formula, space group, case, functional, remark, result
tetragonal MgPtZr2, P4mm, -, r²SCAN, -, density of states within about 0.4 eV of the Fermi level 0.515 states/eV per atom
Chevrel-phase Mo6S8Y, -, "neutral yttrium antisite on the molybdenum site (Y_{Mo}), 30-atom cell", r²SCAN, "doubtful: the average over energy may be far from the value at the Fermi level itself, and can even change the other way", density of states within about 0.4 eV of the Fermi level 0.220 states/eV per atom
L11 PtCu, R-3m, -, LDA, -, density of states within about 0.4 eV of the Fermi level 0.534 states/eV per atom
Mo, -, "substitutional strontium impurity (Sr_{Mo}), 3.12% Sr", TM, -, density of states within about 0.4 eV of the Fermi level 0.616 states/eV per atom
YbRhIn5, P4/mmm, "La substituting for Yb, 1 in 4", HSE06, doubtful, density of states within about 0.4 eV of the Fermi level 0.286 states/eV per atom
Mg4NiZn, Fmmm, "Ga substituting for Zn, 1 in 4", r²SCAN, -, density of states within about 0.4 eV of the Fermi level 0.382 states/eV per atom
MgNi6In5, C2/m, -, r²SCAN, -, density of states within about 0.4 eV of the Fermi level 0.521 states/eV per atom
tetragonal Rh4Sn3Sr2Zn, P-4m2, "aluminum on the tin site (Al_{Sn}) (5-fold site), 8.33% Al", PBEsol, -, density of states within about 0.4 eV of the Fermi level 0.459 states/eV per atom
Hf3Te2, I4/mmm, "Ti substituting for Hf (10-fold site), 6.67% Ti", r²SCAN+D3(BJ), -, density of states within about 0.4 eV of the Fermi level 0.554 states/eV per atom
orthorhombic CoMoRh4RuTa, Amm2, -, r²SCAN, -, density of states within about 0.4 eV of the Fermi level 0.689 states/eV per atom; energy of mixing from TaMoRuCo5 and TaMoRuRh5 in the Amm2 structure 18.78 meV/atom
tetragonal Ni2P2U, I4/mmm, "palladium on the nickel site (Pd_{Ni}), 1 in 10", r²SCAN-L, -, density of states within about 0.4 eV of the Fermi level 0.875 states/eV per atom; spin polarisation near the Fermi level 32.52 %; net spin moment of the cell 11.35 μB; largest spin moment on one atom 2.115 μB
monoclinic HfN6Ti3Zr2, P2/m, "boron on the nitrogen site (B_{N}) (next to 4 Ti and 2 Zr), 1 in 12", rev-vdW-DF2, -, density of states within about 0.4 eV of the Fermi level 0.397 states/eV per atom
Pd2CuIn4, R-3m, "neutral Cu-on-Pd antisite, 28-atom cell", HSE06, -, density of states within about 0.4 eV of the Fermi level 0.365 states/eV per atom
Co7Ag3, Amm2, -, optPBE-vdW, -, density of states within about 0.4 eV of the Fermi level 1.052 states/eV per atom; spin polarisation near the Fermi level -68.36 %; largest spin moment on one atom 1.725 μB
Nb2VSi2, P4/mbm, "neutral Si vacancy, 30-atom cell", HSE06, -, density of states within about 0.4 eV of the Fermi level 0.424 states/eV per atom
CrRh, P4/mmm, "Co substituting for Rh, 1 in 16", PBEsol, -, density of states within about 0.4 eV of the Fermi level 1.082 states/eV per atom
tetragonal HgS3Sn2, I4/mmm, "neutral sulfur antisite on the tin site (S_{Sn}), 30-atom cell", PBEsol, -, density of states within about 0.4 eV of the Fermi level 0.327 states/eV per atom
rhombohedral InSTi2, R-3m, "zirconium on the titanium site (Zr_{Ti}), 1 in 14", vdW-DF3-opt2, -, density of states within about 0.4 eV of the Fermi level 0.826 states/eV per atom
tetragonal Au9PdPt2, P4/mmm, "zinc on the gold site (Zn_{Au}) (site 2 of 4), 1 in 18", BEEF-vdW, -, density of states within about 0.4 eV of the Fermi level 0.347 states/eV per atom
tetragonal ordered W0.125Mo0.875, P4/mmm, "neutral tungsten vacancy (V_{W}), 32-atom cell", r²SCAN, doubtful, density of states within about 0.4 eV of the Fermi level 0.568 states/eV per atom
tetragonal Ag2SbSc, P4/mmm, "neutral antimony vacancy (V_{Sb}), 32-atom cell", r²SCAN, -, density of states within about 0.4 eV of the Fermi level 0.394 states/eV per atom
triclinic Ge3P2Pd, P1, -, HISS, -, density of states within about 0.4 eV of the Fermi level 0.062 states/eV per atom
orthorhombic Au3Ba2Sb4Sn, C222, "calcium on the barium site (Ca_{Ba}), 1 in 6", HSE06, -, density of states within about 0.4 eV of the Fermi level 0.245 states/eV per atom
SrCaF2, R-3m, "O substituting for F, 6.25% O", HSE06, "doubtful: the average over energy may be far from the value at the Fermi level itself, and can even change the other way", density of states within about 0.4 eV of the Fermi level 0.215 states/eV per atom
Ag6SnSb, P4/mmm, "In substituting for Sn, 1 in 4", HSE06, -, density of states within about 0.4 eV of the Fermi level 0.255 states/eV per atom
tetragonal PV3, I-4, "neutral carbon interstitial (C_{i}), 32-atom cell", HSEsol, -, density of states within about 0.4 eV of the Fermi level 0.501 states/eV per atom
Sc2Pt9Zn, P4/mmm, "neutral H interstitial, 24-atom cell", r²SCAN, -, density of states within about 0.4 eV of the Fermi level 0.590 states/eV per atom
tetragonal GeLa2Pt4Si3, P-4m2, "neutral nitrogen interstitial (N_{i}), 30-atom cell", optB88-vdW, -, density of states within about 0.4 eV of the Fermi level 0.407 states/eV per atom
Sc5Pt4Ga, P4/mmm, "Hg substituting for Ga, 1 in 4", PBEsol, -, density of states within about 0.4 eV of the Fermi level 0.639 states/eV per atom
orthorhombic Ga3Rh4Sr2Zn, C222, -, BEEF-vdW, -, density of states within about 0.4 eV of the Fermi level 0.381 states/eV per atom
Sr2In, P31m, "Mg substituting for In (6-fold site), 1 in 9", r²SCAN, -, density of states within about 0.4 eV of the Fermi level 0.887 states/eV per atom
1T-NbS2, P-3m1, "lithium on the niobium site (Li_{Nb}), 1 in 9", r²SCAN+D3(BJ), -, density of states within about 0.4 eV of the Fermi level 0.391 states/eV per atom